First-principles data

- amorphous SiO2 with 4.1 OH per nm², carrying the product of O-H* + RuCpEt(CO)2 → O-Ru(C5H5)(CO)2* + C2H6, reaction Ru(C5H5)(CO)2* + H2 → RuH(CO)2* + CpH, 1.45 nm² cell, gas at 10 Pa: transition-state theory on r2SCAN+rVV10 (remark: not checked against measurements; one patch of a glass that a learned potential made; the precursor's own reaction is doubtful; the slab has a lower form; with estimated vibrations) log10 of the prefactor of the reaction from the adsorbed state in s⁻¹ (250 °C) 12.0, log10 of the rate constant of the reaction from the adsorbed state in s⁻¹ (250 °C) -6.4
- clean Ru(0001), reaction HfCp(NMe2)3 → Hf(C5H5)(NMe2)2* + NMe2* (HfCp(NMe2)3 = (cyclopentadienyl)tris(dimethylamido)hafnium) at a full inhibitor layer of pivalic acid (bound by tBuCOOH → C5H9O2* + ½ H2; 3.8 per nm²), less one molecule per cell,, 1.57 nm² surface unit cell, gas-phase pressure of 10 Pa: transition-state theory on r2SCAN+rVV10 (remark: not checked against measurements; the inhibitors move aside, over an unknown barrier; with estimated vibrations) log10 of the prefactor of the reaction from the adsorbed state in s⁻¹ (250 °C) 8.4, log10 of the rate constant of the reaction from the adsorbed state in s⁻¹ (250 °C) -7.3